Calculated properties

aqueous conversion of [VO2(C2H4O2)2(H2O)2]⁺ (distorted octahedral, singlet, ligand bound by 2 carboxyl O, protonated at carboxyl O ×2) to [VO2(C2H4O2)2(H2O)]⁺ (trigonal bipyramidal, singlet, ligand bound by 2 carboxyl O, protonated at carboxyl O ×2), balanced by liquid water; ligand, in any protonation state: acetate by ωB97M-V/SMD//B3LYP-D4 with no outer waters (remark: not checked against measurements) -> standard-state Gibbs free energy change (25 °C) 5.4 kJ/mol
aqueous conversion of [Ti(C3H2O4)2(OH)2]²⁻ (octahedral, singlet, ligand bound by 4 carboxyl O) to [TiO(C3H2O4)2]²⁻ (square pyramidal, singlet, ligand bound by 4 carboxyl O), balanced by liquid water; ligand, in any protonation state: malonate by PBE0-D3(BJ)/SMD//B3LYP-D4 with no outer waters (remark: not checked against measurements) -> standard-state Gibbs free energy change (25 °C) -1.6 kJ/mol
aqueous conversion of [Ag(C10H12N2O8)(H2O)]³⁻ (roughly trigonal bipyramidal, singlet, ligand bound by 2 amine N and 2 carboxyl O) to [Ag(C10H12N2O8)]³⁻ (trigonal prismatic, singlet, ligand bound by 2 amine N and 4 carboxyl O), balanced by liquid water; ligand, in any protonation state: ethylenediaminetetraacetate by r2SCAN-D4/SMD//B3LYP-D4 with no outer waters (remark: not checked against measurements) -> standard-state Gibbs free energy change (25 °C) -2.2 kJ/mol
aqueous conversion of [Cd(C3H4N2)2(H2O)4]²⁺ (octahedral, singlet, ligand bound by 2 ring N, protonated at ring N ×2) to [Cd(C3H4N2)2(H2O)5]²⁺ (pentagonal bipyramidal, singlet, ligand bound by 2 ring N, protonated at ring N ×2), balanced by liquid water; ligand, in any protonation state: imidazole by ωB97M-V/SMD//B3LYP-D4 with 12 explicit outer waters and a learned potential's vibrations (remark: not checked against measurements; unsure by about 10 kJ/mol) -> standard-state Gibbs free energy change (25 °C) 14.0 kJ/mol
aqueous conversion of [Zr(C3H7NO2)(OH)4(H2O)] (distorted octahedral, singlet, ligand bound by 1 carboxyl O, protonated at amine N) to [Zr(C3H6NO2)(OH)3(H2O)] (octahedral, singlet, ligand bound by 1 amine N and 1 carboxyl O), balanced by liquid water; ligand, in any protonation state: β-alaninate by PBE0-D3(BJ)/SMD//B3LYP-D4 with no outer waters (remark: not checked against measurements) -> standard-state Gibbs free energy change (25 °C) -8.3 kJ/mol
the aqueous conversion of [NiF(H2O)5]²⁺ (octahedral, doublet) to [Ni(HF)(OH)(H2O)4]²⁺ (octahedral, quartet), balanced by liquid water by r2SCAN-D4/SMD//B3LYP-D4 with no outer waters (remark: not checked against measurements) -> standard-state Gibbs free energy change (25 °C) 47.0 kJ/mol
the aqueous conversion of [Co(C3H4N2)2(OH)(H2O)2]⁺ (trigonal bipyramidal, quartet, ligand bound by 2 ring N, protonated at ring N ×2) to [Co(C3H4N2)2(OH)(H2O)]⁺ (tetrahedral, quartet, ligand bound by 2 ring N, protonated at ring N ×2), balanced by liquid water; ligand, in any protonation state: imidazole by r2SCAN-D4/SMD//B3LYP-D4 with no outer waters (remark: not checked against measurements) -> standard-state Gibbs free energy change (25 °C) -5.7 kJ/mol
the aqueous conversion of [Ga(C2H3N3)2(OH)(H2O)3]²⁺ (octahedral, singlet, ligand bound by 2 ring N, protonated at ring N ×2) to [Ga(C2H3N3)2(OH)(H2O)2]²⁺ (trigonal bipyramidal, singlet, ligand bound by 2 ring N, protonated at ring N ×2), balanced by liquid water; ligand, in any protonation state: 1,2,4-triazole by LC-ωPBE-D3(BJ)/SMD//B3LYP-D4 with no outer waters (remark: not checked against measurements) -> standard-state Gibbs free energy change (25 °C) 3.8 kJ/mol
aqueous conversion of [Sn(C6H4O2)2(H2O)2] (distorted octahedral, singlet, ligand bound by 4 phenolic O) to [Sn(C6H4O2)2(H2O)3] (pentagonal bipyramidal, singlet, ligand bound by 4 phenolic O), balanced by liquid water; ligand, in any protonation state: catecholate by PBE0-D3(BJ)/SMD//B3LYP-D4 with no outer waters (remark: not checked against measurements) -> standard-state Gibbs free energy change (25 °C) 29.9 kJ/mol
aqueous conversion of [Au(C10H13N2O8)(OH)]³⁻ (linear, singlet, ligand bound by 1 carboxyl O, protonated at amine N) to [Au(C10H12N2O8)]³⁻ (linear, singlet, ligand bound by 2 carboxyl O), balanced by liquid water; ligand, in any protonation state: ethylenediaminetetraacetate by ωB97M-V/SMD//B3LYP-D4 with no outer waters (remark: not checked against measurements) -> standard-state Gibbs free energy change (25 °C) 1.7 kJ/mol
the aqueous conversion of [Ti(C6H13NO3)(OH)2] (distorted octahedral, singlet, ligand bound by 2 alcohol O, 1 alcohol OH and 1 amine N, protonated at coordinated alcohol O) to [Ti(C6H12NO3)(OH)] (trigonal bipyramidal, singlet, ligand bound by 3 alcohol O and 1 amine N), balanced by liquid water; ligand, in any protonation state: triethanolamine by PBE0-D3(BJ)/SMD//B3LYP-D4 with no outer waters (remark: not checked against measurements) -> standard-state Gibbs free energy change (25 °C) -22.1 kJ/mol
aqueous conversion of [CrO2(C2O4)(H2O)] (distorted trigonal bipyramidal, singlet, ligand bound by 2 carboxyl O) to [CrO2(C2HO4)(OH)] (tetrahedral, singlet, ligand bound by 1 carboxyl O, protonated at carboxyl O), balanced by liquid water; ligand, in any protonation state: oxalate by PBE0-D3(BJ)/SMD//B3LYP-D4 with no outer waters (remark: not checked against measurements) -> standard-state Gibbs free energy change (25 °C) -0.6 kJ/mol
the aqueous conversion of [Co(C2H3O2)2(H2O)4]⁺ (octahedral, singlet, ligand bound by 2 carboxyl O) to [Co(C2H3O2)2(H2O)3]⁺ (octahedral, singlet, ligand bound by 3 carboxyl O), balanced by liquid water; ligand, in any protonation state: acetate by PBE0-D3(BJ)/SMD//B3LYP-D4 with no outer waters (remark: not checked against measurements) -> standard-state Gibbs free energy change (25 °C) 7.1 kJ/mol
aqueous conversion of [TiCl2(OH)3(H2O)]²⁻ (distorted octahedral, doublet) to [TiCl2(OH)3]²⁻ (trigonal bipyramidal, doublet), mass-balanced with liquid-phase water by ωB97M-V/SMD//B3LYP-D4 with no outer waters (remark: not checked against measurements) -> standard-state Gibbs free energy change (25 °C) -11.6 kJ/mol
aqueous conversion of [Mn(SO4)(H2O)5]⁺ (octahedral, quintet, ligand bound by 1 sulfuryl O) to [Mn(SO4)(H2O)4]⁺ (octahedral, quintet, ligand bound by 2 sulfuryl O), balanced by liquid water; ligand, in any protonation state: sulfate by ωB97M-V/SMD//B3LYP-D4 with no outer waters (remark: not checked against measurements) -> standard-state Gibbs free energy change (25 °C) -4.1 kJ/mol
the aqueous conversion of [La(C2O4)(OH)(H2O)5] (distorted dodecahedral, singlet, ligand bound by 2 carboxyl O) to [La(C2O4)(OH)(H2O)4] (pentagonal bipyramidal, singlet, ligand bound by 2 carboxyl O), balanced by liquid water; ligand, in any protonation state: oxalate by PBE0-D3(BJ)/SMD//B3LYP-D4 with no outer waters (remark: not checked against measurements) -> standard-state Gibbs free energy change (25 °C) -6.2 kJ/mol
aqueous conversion of [Ru(C2H5O7P2)(OH)(H2O)2] (octahedral, triplet, ligand bound by 1 alcohol O and 2 phosphoryl O, protonated at phosphoryl O ×2) to [Ru(C2H6O7P2)(OH)2(H2O)] (trigonal bipyramidal, singlet, ligand bound by 1 alcohol O and 1 phosphoryl O, protonated at phosphoryl O ×3), balanced by liquid water; ligand, in any protonation state: 1-hydroxyethane-1,1-diphosphonate by ωB97M-V/SMD//B3LYP-D4 with no outer waters (remark: not checked against measurements) -> standard-state Gibbs free energy change (25 °C) 27.9 kJ/mol
aqueous conversion of [TeO(C3H3O4)2(OH)3]⁻ (octahedral, singlet, ligand bound by 2 carboxyl O, protonated at carboxyl O ×2) to [Te(C3H2O4)(C3H3O4)(OH)4]⁻ (octahedral, singlet, ligand bound by 2 carboxyl O, protonated at carboxyl O), balanced by liquid water; ligand, in any protonation state: malonate by ωB97M-V/SMD//B3LYP-D4 with no outer waters (remark: not checked against measurements) -> standard-state Gibbs free energy change (25 °C) 11.6 kJ/mol
aqueous conversion of [Ti(C5H7O2)2(H2O)2]²⁺ (octahedral, singlet, ligand bound by 4 carbonyl O) to [Ti(C5H7O2)2(H2O)3]²⁺ (capped trigonal prismatic, singlet, ligand bound by 4 carbonyl O), balanced by liquid water; ligand, in any protonation state: acetylacetonate by LC-ωPBE-D3(BJ)/SMD//B3LYP-D4 with no outer waters (remark: not checked against measurements) -> standard-state Gibbs free energy change (25 °C) 24.3 kJ/mol
aqueous conversion of [Sr(C4H4O6)(H2O)6] (dodecahedral, singlet, ligand bound by 2 carboxyl O, protonated at alcohol O ×2) to [Sr(C4H4O6)(H2O)5] (dodecahedral, singlet, ligand bound by 2 alcohol OH and 1 carboxyl O, protonated at coordinated alcohol O ×2), balanced by liquid water; ligand, in any protonation state: L-tartrate by ωB97M-V/SMD//B3LYP-D4 with no outer waters (remark: not checked against measurements) -> standard-state Gibbs free energy change (25 °C) -6.2 kJ/mol
aqueous conversion of [Mg(NO3)(OH)(H2O)4] (octahedral, singlet, ligand bound by 1 O) to [Mg(NO3)(OH)(H2O)3] (octahedral, singlet, ligand bound by 2 O), balanced by liquid water; ligand, in any protonation state: nitrate by ωB97M-V/SMD//B3LYP-D4 with 12 explicit outer waters and a learned potential's vibrations (remark: not checked against measurements; unsure by about 10 kJ/mol) -> standard-state Gibbs free energy change (25 °C) 11.0 kJ/mol
the aqueous conversion of [Ti(C6H4O2)2(OH)2]²⁻ (distorted octahedral, singlet, ligand bound by 4 phenolic O) to [Ti(C6H4O2)(C6H5O2)(OH)3]²⁻ (octahedral, singlet, ligand bound by 3 phenolic O, protonated at phenolic O), balanced by liquid water; ligand, in any protonation state: catecholate by ωB97M-V/SMD//B3LYP-D4 with no outer waters (remark: not checked against measurements) -> standard-state Gibbs free energy change (25 °C) 28.4 kJ/mol
aqueous conversion of [Sb(H3SiO4)2(OH)(H2O)] (seesaw, singlet, ligand bound by 2 O, protonated at O ×6) to [Sb(H3SiO4)2(OH)(H2O)2] (square pyramidal, singlet, ligand bound by 2 O, protonated at O ×6), balanced by liquid water; ligand, in any protonation state: silicate by PBE0-D3(BJ)/SMD//B3LYP-D4 with no outer waters (remark: not checked against measurements) -> standard-state Gibbs free energy change (25 °C) 16.7 kJ/mol
the aqueous conversion of [Ni(C6H18N4)(H2O)2]²⁺ (octahedral, triplet, ligand bound by 4 amine N) to [Ni(C6H18N4)(H2O)]²⁺ (square pyramidal, triplet, ligand bound by 4 amine N), balanced by liquid water; ligand, in any protonation state: triethylenetetramine by r2SCAN-D4/SMD//B3LYP-D4 with no outer waters (remark: not checked against measurements) -> standard-state Gibbs free energy change (25 °C) 8.1 kJ/mol
aqueous conversion of [WO(C7H4O3)(OH)2(H2O)] (distorted octahedral, singlet, ligand bound by 1 carboxyl O and 1 phenolic O) to [WO2(C7H5O3)(OH)] (square pyramidal, singlet, ligand bound by 1 carboxyl O and 1 phenolic O, protonated at carboxyl O), balanced by liquid water; ligand, in any protonation state: salicylate by PBE0-D3(BJ)/SMD//B3LYP-D4 with no outer waters (remark: not checked against measurements) -> standard-state Gibbs free energy change (25 °C) 4.1 kJ/mol
the aqueous conversion of [Ga(C6H19N4)(OH)(H2O)2]³⁺ (octahedral, singlet, ligand bound by 3 amine N, protonated at amine N) to [Ga(C6H18N4)(H2O)2]³⁺ (octahedral, singlet, ligand bound by 4 amine N), balanced by liquid water; ligand, in any protonation state: triethylenetetramine by LC-ωPBE-D3(BJ)/SMD//B3LYP-D4 with no outer waters (remark: not checked against measurements) -> standard-state Gibbs free energy change (25 °C) -5.2 kJ/mol
the aqueous conversion of [Zr(C7H5O2)(OH)3(H2O)2] (octahedral, singlet, ligand bound by 1 carboxyl O) to [Zr(C7H5O2)(OH)3(H2O)3] (pentagonal bipyramidal, singlet, ligand bound by 1 carboxyl O), balanced by liquid water; ligand, in any protonation state: benzoate by ωB97M-V/SMD//B3LYP-D4 with 12 explicit outer waters and a learned potential's vibrations (remark: not checked against measurements; unsure by about 10 kJ/mol) -> standard-state Gibbs free energy change (25 °C) 9.0 kJ/mol
aqueous conversion of [Fe(C3H4N2)2(H2O)4]²⁺ (octahedral, quintet, ligand bound by 2 ring N, protonated at ring N ×2) to [Fe(C3H4N2)2(H2O)3]²⁺ (trigonal bipyramidal, quintet, ligand bound by 2 ring N, protonated at ring N ×2), balanced by liquid water; ligand, in any protonation state: imidazole by r2SCAN-D4/SMD//B3LYP-D4 with no outer waters (remark: not checked against measurements) -> standard-state Gibbs free energy change (25 °C) 9.3 kJ/mol
aqueous conversion of [Sn(C6H4O7)(H2O)]²⁻ (distorted seesaw, singlet, ligand bound by 1 alcohol O and 2 carboxyl O) to [Sn(C6H5O7)(OH)]²⁻ (seesaw, singlet, ligand bound by 1 alcohol OH and 2 carboxyl O, protonated at coordinated alcohol O), balanced by liquid water; ligand, in any protonation state: citrate by LC-ωPBE-D3(BJ)/SMD//B3LYP-D4 with no outer waters (remark: not checked against measurements) -> standard-state Gibbs free energy change (25 °C) 23.1 kJ/mol
aqueous conversion of [Zr(C2H5O2)(OH)(H2O)5]²⁺ (distorted capped octahedral, singlet, ligand bound by 1 alcohol O, protonated at alcohol O) to [Zr(C2H6O2)(OH)2(H2O)4]²⁺ (pentagonal bipyramidal, singlet, ligand bound by 1 alcohol OH, protonated at alcohol O and coordinated alcohol O), balanced by liquid water; ligand, in any protonation state: ethylene glycol by ωB97M-V/SMD//B3LYP-D4 with no outer waters (remark: not checked against measurements) -> standard-state Gibbs free energy change (25 °C) 11.1 kJ/mol
aqueous conversion of [Ge(H3SiO4)2(OH)4]²⁻ (octahedral, singlet, ligand bound by 2 O, protonated at O ×6) to [Ge(H2SiO4)2(OH)2]²⁻ (trigonal bipyramidal, singlet, ligand bound by 3 O, protonated at O ×4), balanced by liquid water; ligand, in any protonation state: silicate by r2SCAN-D4/SMD//B3LYP-D4 with no outer waters (remark: not checked against measurements) -> standard-state Gibbs free energy change (25 °C) 17.9 kJ/mol
aqueous conversion of [VO(H3SiO4)2(H2O)3]⁺ (distorted octahedral, singlet, ligand bound by 2 O, protonated at O ×6) to [VO(H3SiO4)2(H2O)2]⁺ (square pyramidal, singlet, ligand bound by 2 O, protonated at O ×6), balanced by liquid water; ligand, in any protonation state: silicate by PBE0-D3(BJ)/SMD//B3LYP-D4 with no outer waters (remark: not checked against measurements) -> standard-state Gibbs free energy change (25 °C) 7.9 kJ/mol